ωB97X-D3(BJ) run on intermediate in the gas-phase ligand metathesis IrF6 + In(CH3)3 → Ir(CH3)F5 + In(CH3)2F, quartet, reactive bonds: old Ir-F and new In-F only finished: Ir–F distance (bond broken in the reaction) = 1.97 Å, Ir–F Mayer BO (bond cleaved in the reaction) = 0.53, In–C distance (bond broken in the reaction) = 4.47 Å, In–C Mayer BO (bond cleaved in the reaction) = 0.00, r_Ir–C (bond formed during the reaction) = 4.44 Å, MBO(Ir–C) for the bond formed during the reaction = 0.00